CaMgTaN3 (space group P21/m); HSE; calculated maximum gap around the Fermi energy: 1.876 eV; calculated highest occupied to lowest unoccupied eigenvalue gap: 1.876 eV
ZnMoO4 (space group C2/c), atomically thin sheet, 2 monolayers; r2SCAN+rVV10; ionization energy: 8.00 eV
Zr2TaTe6 (space group C2/m), atomically thin sheet, 1 monolayer; MS1 (remark: doubtful: it includes the strain energy of another functional's geometry); E_f: -0.68 eV/atom
HfTi6SiC4 (space group P-6m2), Vac_C⁰ center (site 2 of 2), 48-atom supercell, referenced to the pure elements; PET-MAD-S 1.6 (machine-learned potential); formation enthalpy: 2.27 eV
Ca2MgSbBi (space group Cmc21), (0 1 0) slab, 8.7 Å thick film; optB88-vdW; calculated Eg: 0.52 eV
HfTaNb2C4 (space group R3m), (11-20) surface, 4.8 Å film; HSE; density of states within about 0.2 eV of the Fermi energy: 0.309 states/eV per atom
CaScHf2N4 (space group Imma), (1 1 0) slab, 9.1 Å thick film; r2SCAN+D3(BJ)-ATM; density of states within about 0.2 eV of the Fermi energy: 0.141 states/eV per atom
PdAuBi4 (space group P21/c), (0 1 0) slab, 3.4 Å thick film; HSE; calculated Eg: 0.00 eV
ordered PbS0.25Se0.75 (space group Pmm2), In_Pb center (site 3 of 3), doped with 6.25% indium; r2SCAN+rVV10; calculated highest occupied to lowest unoccupied eigenvalue gap: 0.000 eV
Ta4CoP (space group P4/mcc); HSEsol; density of states within about 0.4 eV of the Fermi energy: 0.433 states/eV per atom
As2SSe2 (space group R-3m); r2SCAN+SOC (remark: doubtful: it includes the strain energy of another functional's geometry); E_f: -0.08 eV/atom
Ba4CrCuF12 (space group C2/m); r2SCAN0; highest spin magnetic moment among all atomic sites: 2.879 Bohr magnetons
Ba2SrFeO6 (space group I4/m); GGA-PBEsol; wavenumber of the lowest-lying optical phonon at the Brillouin zone centre (negative if imaginary): 20.39 1/cm
Mg3Ir2RhIn3 (space group P-62m), (10-10) slab, 19.9 Å thick film; HSE; density of states within about 0.2 eV of the Fermi energy: 0.323 states/eV per atom
CaAu5 (space group P6/mmm), Pd_Au center (8-fold site), site fraction 1/30; OFR2 (remark: doubtful: it includes the strain energy of another functional's geometry); substitutional energy: -0.46 eV
CaRh3Sn2 (space group P6mm), Ta_Ca center, site fraction 1/6; MS-PBEl (remark: doubtful: it includes the strain energy of another functional's geometry); substitutional energy: 1.90 eV